Calculated properties

According to PBEsol, orthorhombic NiGe in Pnma has an average DOS within approximately ±0.4 eV of the Fermi level of 0.310 states/eV per atom.
At the rev-vdW-DF2 level, ClNi<sub>3</sub>PSb<sub>2</sub> in C2 (-1% uniaxial strain along [001]) shows an average DOS within approximately ±0.4 eV of the Fermi level of 0.517 states/eV per atom.
According to r²SCAN+D3(BJ)-ATM, HfNbTi2O8 in Cmm2 (+1.5% shear strain between [100] and [001]) (remark: doubtful) has an average DOS within approximately ±0.4 eV of the Fermi level of 0.296 states/eV per atom and a DOS spin polarization near E<sub>F</sub> of 70.21 %.
At the r²SCAN+rVV10+SOC level, Zr3Ta3Al2C4 in P3m1 shows an average DOS within approximately ±0.4 eV of the Fermi level of 0.308 states/eV per atom.
According to LDA, ordered Zr<sub>0.25</sub>Ti<sub>0.75</sub>S<sub>2</sub> in C222 (-0.5% biaxial strain in the (001) plane) has an average DOS within approximately ±0.4 eV of the Fermi level of 0.259 states/eV per atom.
At the PBE level, Ti3Mo3C2N4 in P3m1 (on the lattice of Hf3Mo3C2N4) shows an average DOS within approximately ±0.4 eV of the Fermi level of 0.501 states/eV per atom.
At the PBE+D3(BJ) level, Sn3ReS8 in #187 (using the Mo3ReS8 cell parameters) shows an average DOS within approximately ±0.4 eV of the Fermi level of 0.589 states/eV per atom and a DOS spin polarization near E<sub>F</sub> of 6.98 %.
According to r²SCAN+rVV10, MoAsI in Pnma (at 2 GPa) has an average DOS within approximately ±0.4 eV of the Fermi level of 0.516 states/eV per atom.